First-principles data

| Compound | Space group | System | Theory | Remark | Result |
|---|---|---|---|---|---|
| YHfIr₂ | P4/mmm, no. 123 | (110) surface, d_slab = 6.8 Å | DFT-r2SCAN | - | surface energy per unit area 1.69 J/m^2 |
| AgCu₂BiF₈ | I-4, no. 82 | neutral Ag antisite on the Cu site (Ag_{Cu}) (site 2 of 2), 24-site supercell | MS1 | doubtful: the run may have ended in a false, metastable or unconverged electronic or spin state | net magnetic moment of the simulation cell (spin only) 2.017 Bohr magnetons; largest local magnetic moment (spin contribution) 0.771 Bohr magnetons |
| RhPtNiAl₃ | P4mm, no. 99 | (110) surface, d_slab = 8.3 Å | SevenNet-0 (machine-learned potential) | - | surface energy per unit area 1.16 J/m^2 |
| Ba₆Sr₈Ni | R-3, no. 148 | - | DFT-PBEsol | - | minimum optical phonon frequency ω_min at the Γ point (imaginary modes negative) 39.84 cm^-1 |
| La2AsSb | P4/mmm | (110) surface, 12.6 Å film | TASK | - | electron affinity χ 3.21 eV |
| Nb₂CSe₂ | P-3m1, no. 164 | sheet, N = 2 layers | HSEsol | - | calculated electronic band gap 0.00 eV |
| TaPd₆Bi | P4/mmm, no. 123 | neutral vacant Pd site (Va_{Pd}) (next to 8 Pd and 4 Ta), 32-atom cell, μi = μi(pure element) | PET-MAD-S 1.6 (machine-learned potential) | - | formation enthalpy 2.05 eV |
| GaAlAs₂ | Pm, no. 6 | neutral vacant Ga site (Va_{Ga}) (site 1 of 3), 48-atom cell, μi = μi(pure element) | DFT-PBEsol | - | formation enthalpy 3.57 eV |
| MgCuP | P6₃mc, no. 186 | (11-20) surface, d_slab = 9.9 Å | DFT (LDA) | doubtful: it includes the strain energy of another functional's geometry | surface energy per unit area 1.05 J/m^2 |
| Mg₂In₃MnS₈ | R-3m, no. 166 | neutral vacant Mg site (Va_{Mg}), 28-atom cell, μi = μi(pure element) | DFT-HSE06 | doubtful: it includes the strain energy of another functional's geometry | formation enthalpy 4.74 eV |
| MnHfF6 | R-3 | (10-10) surface, 8.3 Å film | DFT-r2SCAN | - | average nearest-neighbor distance 1.963 Å; distance between the top and bottom atomic planes of the slab 9.130 Å; shortest interatomic distance d_min 1.818 Å |
| HgZnSn₂Sb₄ | Ama2, no. 40 | - | DFT-PBEsol | - | formation energy from the elements 0.04 eV per atom |
| ZrPt₄Hg₃Au | Fmm2, no. 42 | - | r²SCAN-L | doubtful: it includes the strain energy of another functional's geometry | mixing energy relative to ZrPt₄Au₄ and ZrPt₄Hg₄ in the I4/mmm structure -2.502 meV atom⁻¹ |
| K₂Sn₃Te₅ | C2/m, no. 12 | (100) surface, d_slab = 13.6 Å | DFT-HSE06 | - | calculated smallest direct gap 0.731 eV |
| Pd₂InO₄ | I4₁/a, no. 88 | neutral H interstitial (Hᵢ), 28-atom cell, μi = μi(pure element) | DFT-r2SCAN | - | formation enthalpy -0.77 eV |
| EuCd₂Sb₂ | P-3m1, no. 164 | neutral Cd self-interstitial (Cdᵢ), 30-site supercell | DFT-PBEsol | - | electron spin polarization in an energy window around EF 82.74 %; net magnetic moment of the simulation cell (spin only) 42.1 Bohr magnetons; largest local magnetic moment (spin contribution) 6.888 Bohr magnetons |
| MgCd₂O₃ | Cmc2₁, no. 36 | Zn substituting for Cd (Zn_{Cd}), 1 out of 12 | DFT-HSE06 | doubtful: it includes the strain energy of another functional's geometry | substitution energy E_sub -0.86 eV |
| PtAgF6 | P-31c | neutral Ag vacancy, 48-atom cell, from the pure elements | DFT-PBEsol | - | formation enthalpy 2.07 eV |
| MnRuCoSi | F-43m, no. 216 | neutral vacant Co site (Va_{Co}), 32-site supercell | mBEEF | doubtful | electronic density of states near the Fermi level (within about 0.4 eV) 0.504 states/eV per atom; electron spin polarization in an energy window around EF 67.97 %; net magnetic moment of the simulation cell (spin only) 29.65 Bohr magnetons; largest local magnetic moment (spin contribution) 3.394 Bohr magnetons |
| Ga7AlP8 | Pm | neutral Ga vacancy (site 3 of 5), 32-atom cell | DFT-PBEsol | doubtful | net magnetic moment of the simulation cell (spin only) 0.404 Bohr magnetons; largest local magnetic moment (spin contribution) 0.080 Bohr magnetons |
| BaPd6Ge4 | P-6m2 | neutral Ge vacancy (9-fold site), 33-atom cell | DFT-PBEsol | - | electronic density of states near the Fermi level (within about 0.4 eV) 0.429 states/eV per atom |
| MgBeZn₂Te₄ | P3m1, no. 156 | - | DFT-HSE06 | - | calculated smallest direct gap 2.584 eV; directionally averaged hole effective mass (harmonic mean) 0.356 mₑ |
| Ta2Cr | I4/mmm | - | HISS | - | electronic density of states near the Fermi level (within about 0.4 eV) 0.700 states/eV per atom |
| Zn₄CdS₄Se | I-4, no. 82 | - | BEEF-vdW | - | electron band mass 0.15 mₑ |
| Nb₄VSn₂ | R-3m, no. 166 | (0001) surface, d_slab = 13.1 Å | DFT (LDA) | - | magnetic moment 0.00 μ_B/atom |
| ScNiCu | I4mm, no. 107 | Pt substituting for Cu (Pt_{Cu}), 1 out of 9 | rev-vdW-DF2 | doubtful: it includes the strain energy of another functional's geometry | substitution energy E_sub -1.13 eV |
| ZrTi₃V₂C₆ | C2/m, no. 12 | - | DFT-r2SCAN | - | lattice constant a 10.17 Å; b lattice parameter 3.066 Å; lattice parameter c 8.685 Å |
| VB₃ | C2/m, no. 12 | C substituting for B (C_{B}) (4-fold site), 1 out of 18 | DFT-HSE06 | - | electronic density of states near the Fermi level (within about 0.4 eV) 0.102 states/eV per atom |
| Ti4Cu4Al23Ga | Fmmm | - | DFT (LDA) | - | electronic density of states near the Fermi level (within about 0.4 eV) 0.368 states/eV per atom |
| RhAsP | P2₁/c, no. 14 | (100) surface, d_slab = 10.9 Å | DFT (LDA) | doubtful: it includes the strain energy of another functional's geometry | surface energy per unit area 1.37 J/m^2 |
| Mo3Re2S7Te3 | Cm | - | SOGGA | - | electronic density of states near the Fermi level (within about 0.4 eV) 0.204 states/eV per atom |
| Rb₂Au₂SeTe | Amm2, no. 38 | (010) surface, d_slab = 3.5 Å | DFT-r2SCAN | doubtful: the cells may differ in a second way, such as a distortion that only some of them made, so their differences needn't come from the stated change | surface energy per unit area 0.19 J/m^2 |